DFT results

r2SCAN run on S4Se2Ti2Zr [P3m1, no. 156], biaxially strained by +1% in the (0001) plane finished: theoretical VBM–CBM gap = 0.18 eV
PBEsol run on MgO5TiZr [Cmc21, no. 36], at p = 4 GPa (remark: without LO-TO splitting) finished: highest-frequency Γ mode without LO–TO splitting = 762 1/cm